Calculated properties

Compound; Space group; Case; Functional; S (900 K, doping 1e+18 cm⁻³) [μV/K]; S (900 K, doping 1e+19 cm⁻³) [μV/K]; S (900 K, doping 1e+20 cm⁻³) [μV/K]; S (900 K, doping 1e+21 cm⁻³) [μV/K]
BN; F-43m; holes; HSE06 + spin-orbit coupling; 729; 531; 334; 151